r2SCAN predicts that TiNb5C6 in C2/m has a worst-axis resistivity scaling figure of merit ρ0 × λ of 10.3 ×10⁻¹⁶ Ω m².
r2SCAN predicts that Mg8NiCu2 in C2/m has a worst-axis resistivity scaling figure of merit ρ0 × λ of 15.0 ×10⁻¹⁶ Ω m².
r2SCAN gives Zr2NbGa in P4/mmm a worst-axis resistivity scaling figure of merit ρ0 × λ of 16.5 ×10⁻¹⁶ Ω m².
r2SCAN predicts that Ca2Pd4AuAs3 in P-4m2 has a worst-axis resistivity scaling figure of merit ρ0 × λ of 15.9 ×10⁻¹⁶ Ω m².
r2SCAN predicts that La2MgSi3 in Fmmm has a worst-axis resistivity scaling figure of merit ρ0 × λ of 49.5 ×10⁻¹⁶ Ω m².
r2SCAN gives NiAs-type TiSb in P63/mmc a worst-axis resistivity scaling figure of merit ρ0 × λ of 37.8 ×10⁻¹⁶ Ω m².
r2SCAN gives Sr3Au4Sn4 in Immm a worst-axis resistivity scaling figure of merit ρ0 × λ of 57.9 ×10⁻¹⁶ Ω m².
r2SCAN gives Sm3NiSi2 in Pnma a worst-axis resistivity scaling figure of merit ρ0 × λ of 102 ×10⁻¹⁶ Ω m² and a charge-current spin polarization Pj of 8 %.
r2SCAN gives TiCu4ZnAl2 in P4/mmm a worst-axis resistivity scaling figure of merit ρ0 × λ of 15.7 ×10⁻¹⁶ Ω m².
r2SCAN predicts that Ca2YCu4Ge4 in Immm has a worst-axis resistivity scaling figure of merit ρ0 × λ of 25.0 ×10⁻¹⁶ Ω m².
r2SCAN gives ordered Mg0.8Zn0.2Ag in P4/mmm a worst-axis resistivity scaling figure of merit ρ0 × λ of 11.2 ×10⁻¹⁶ Ω m².
r2SCAN gives Mg3Rh3Ge in R-3m a worst-axis resistivity scaling figure of merit ρ0 × λ of 30.6 ×10⁻¹⁶ Ω m².
r2SCAN+rVV10 gives La5YSe6 in C2/m a worst-axis resistivity scaling figure of merit ρ0 × λ of 14.5 ×10⁻¹⁶ Ω m².
r2SCAN predicts that TaIr3 in P63/mmc has a worst-axis resistivity scaling figure of merit ρ0 × λ of 15.9 ×10⁻¹⁶ Ω m².
r2SCAN gives Sr6PdCu in R-3 a worst-axis resistivity scaling figure of merit ρ0 × λ of 40.5 ×10⁻¹⁶ Ω m² and a charge-current spin polarization Pj of 4 %.
r2SCAN predicts that Ba2SrGa2Al3 in P63/mmc has a worst-axis resistivity scaling figure of merit ρ0 × λ of 27.3 ×10⁻¹⁶ Ω m².